Compound, Symmetry, Case, Theory, Result, lab value
ScTlCu2O4, P-3m1, 1 + 1 superlattice, r2SCAN meta-GGA, density 6.542 g/cm³; mean distance to the nearest neighbour 1.918 Å; lattice constant a 3.332 Å; lattice constant c 11.63 Å; mean distance from Sc to its 6 nearest neighbours 2.157 Å; mean distance from Tl to its 6 nearest neighbours 2.265 Å, -
Ti2Ni3, No. 63, -, r2SCAN meta-GGA, density 7.162 g/cm³; mean distance to the nearest neighbour 2.442 Å; lattice constant a 13.23 Å; lattice constant b 4.440 Å; lattice constant c 4.291 Å; mean distance from Ni to its 12 nearest neighbours 2.609 Å, -
Ca2ZrSiO6, No. 123, "superlattice, 1/1 stacking", HSE06 hybrid DFT, density 4.211 g/cm³; mean distance to the nearest neighbour 1.998 Å; lattice constant a 3.940 Å; lattice constant c 7.504 Å; mean distance from Si to its 6 nearest neighbours 1.867 Å; mean distance from Zr to its 6 nearest neighbours 2.010 Å, -
W2IrPt, P2/m, 2 + 2 superlattice, r2SCAN meta-GGA, density 20.74 g/cm³; mean distance to the nearest neighbour 2.719 Å; lattice constant a 4.900 Å; lattice constant b 2.755 Å; lattice constant c 8.954 Å; β of the conventional cell 90.03 °, -
CdPbZr6, No. 123, "superlattice, 1/1 stacking", r2SCAN meta-GGA, density 7.932 g/cm³; mean distance to the nearest neighbour 3.082 Å; lattice constant a 4.358 Å; lattice constant c 9.556 Å; mean distance from Cd to its 12 nearest neighbours 3.159 Å; mean distance from Pb to its 12 nearest neighbours 3.207 Å, -
rutile-type ZrO2, No. 136, -, HSE06 hybrid DFT, density 5.349 g/cm³; mean distance to the nearest neighbour 2.099 Å; lattice constant a 4.854 Å; lattice constant c 3.246 Å; mean distance from Zr to its 6 nearest neighbours 2.100 Å, ZrO2 (phase not stated): density 6.1 g/cm³ (structural zirconia ceramic)
Ta4MnP, P4/mcc, -, DFT (PBEsol), density 14.44 g/cm³; mean distance to the nearest neighbour 2.554 Å; lattice constant a 6.099 Å; lattice constant c 5.006 Å; mean distance from Mn to its 10 nearest neighbours 2.564 Å, -
Pd2CuNiIn4Bi2, P3m1, 2 + 2 superlattice, r2SCAN meta-GGA, density 9.499 g/cm³; mean distance to the nearest neighbour 2.773 Å; lattice constant a 4.472 Å; lattice constant c 24.47 Å; mean distance from Ni to its 11 nearest neighbours 2.924 Å; mean distance from Cu to its 11 nearest neighbours 2.984 Å, -
Fe3Al, Fm-3m, -, DFT (PBEsol), density 7.120 g/cm³; mean distance to the nearest neighbour 2.451 Å; lattice constant a 5.661 Å; mean distance from Al to its 8 nearest neighbours 2.451 Å, "density 6.7 g/cm³, a = 5.78 Å (DO3, given for 25-35 at.% Al)"
SnPbO2, No. 11, "superlattice, 4/4 stacking", r2SCAN+D3(BJ), density 7.973 g/cm³; mean distance to the nearest neighbour 2.232 Å; lattice constant a 4.909 Å; lattice constant b 3.877 Å; lattice constant c 15.67 Å; β of the conventional cell 90.50 °, -
CdTe, No. 194, -, r2SCAN meta-GGA, density 7.000 g/cm³; mean distance to the nearest neighbour 3.053 Å; lattice constant a 4.309 Å; lattice constant c 7.082 Å; mean distance from Cd to its 6 nearest neighbours 3.053 Å, "CdTe (F-43m): density 5.85 g/cm³ (polycrystal, hot-pressed)"
Ba4ZnCd, P4/mmm, 1 + 1 superlattice, r2SCAN meta-GGA, density 4.418 g/cm³; mean distance to the nearest neighbour 3.567 Å; lattice constant a 4.209 Å; lattice constant c 15.43 Å; mean distance from Zn to its 8 nearest neighbours 3.531 Å; mean distance from Cd to its 8 nearest neighbours 3.604 Å, -
C15 ZrV2, Fd-3m, -, DFT (PBEsol), density 6.717 g/cm³; mean distance to the nearest neighbour 2.713 Å; lattice constant a 7.255 Å; mean distance from Zr to its 16 nearest neighbours 3.041 Å, "density 6.4 g/cm³, a = 7.442 Å (C15)"
TiNbMoCu, No. 47, "superlattice, 2/2 stacking", r2SCAN meta-GGA, density 8.039 g/cm³; mean distance to the nearest neighbour 2.710 Å; lattice constant a 3.234 Å; lattice constant b 5.966 Å; lattice constant c 12.86 Å; mean distance from Ti to its 14 nearest neighbours 2.887 Å, -
RhLiZnGa, P-1, 2 + 2 superlattice, r2SCAN meta-GGA, density 7.367 g/cm³; mean distance to the nearest neighbour 2.470 Å; lattice constant a 4.955 Å; lattice constant b 5.315 Å; lattice constant c 8.441 Å; mean distance from Zn to its 11 nearest neighbours 2.685 Å, -
NbMo5, No. 12, -, r2SCAN meta-GGA, density 9.912 g/cm³; mean distance to the nearest neighbour 2.728 Å; lattice constant a 10.04 Å; lattice constant b 3.173 Å; lattice constant c 6.351 Å; β of the conventional cell 108.4 °, -
Co2ZnSi, No. 123, -, DFT (PBEsol), density 8.119 g/cm³; mean distance to the nearest neighbour 2.372 Å; lattice constant a 2.695 Å; lattice constant c 5.950 Å; mean distance from Co to its 13 nearest neighbours 2.524 Å, -
Ti4CoCuAl4, No. 99, "superlattice, 2/2 stacking", r2SCAN meta-GGA, density 4.764 g/cm³; mean distance to the nearest neighbour 2.647 Å; lattice constant a 2.819 Å; lattice constant c 37.00 Å; mean distance from Co to its 12 nearest neighbours 2.607 Å; mean distance from Cu to its 12 nearest neighbours 2.684 Å, -
Sc2NiPd, P4/mmm, 4 + 4 superlattice, DFT (PBEsol), density 6.477 g/cm³; mean distance to the nearest neighbour 2.765 Å; lattice constant a 3.224 Å; lattice constant c 25.17 Å; mean distance from Pd to its 8 nearest neighbours 2.805 Å; mean distance from Ni to its 8 nearest neighbours 2.734 Å, -
Ni2Sn2Al, P-3m1, -, r2SCAN meta-GGA, density 7.657 g/cm³; mean distance to the nearest neighbour 2.590 Å; lattice constant a 4.240 Å; lattice constant c 5.317 Å; mean distance from Sn to its 11 nearest neighbours 2.848 Å, -
Sc2Ag2Cu2InGa, P-4m2, 2 + 2 superlattice, r2SCAN meta-GGA, density 7.591 g/cm³; mean distance to the nearest neighbour 2.777 Å; lattice constant a 4.560 Å; lattice constant c 12.99 Å; mean distance from In to its 8 nearest neighbours 2.843 Å; mean distance from Ga to its 8 nearest neighbours 2.756 Å, -
Co4Pt2Al3Ga3, No. 47, "superlattice, 2/2 stacking", r2SCAN meta-GGA, density 10.18 g/cm³; mean distance to the nearest neighbour 2.499 Å; lattice constant a 2.793 Å; lattice constant b 9.591 Å; lattice constant c 11.16 Å; mean distance from Ga to its 13 nearest neighbours 2.653 Å, -
Nb2Cd3Ir3, No. 166, "superlattice, 2/2 stacking", r2SCAN meta-GGA, density 13.42 g/cm³; mean distance to the nearest neighbour 2.726 Å; lattice constant a 5.746 Å; lattice constant c 28.55 Å; mean distance from Ir to its 12 nearest neighbours 2.831 Å; mean distance from Cd to its 12 nearest neighbours 2.948 Å, -
Ru2P2SeS, Pc, 2 + 2 superlattice, HSE06 hybrid DFT, density 6.768 g/cm³; mean distance to the nearest neighbour 2.293 Å; lattice constant a 5.780 Å; lattice constant b 5.831 Å; lattice constant c 5.863 Å; β of the conventional cell 111.3 °, -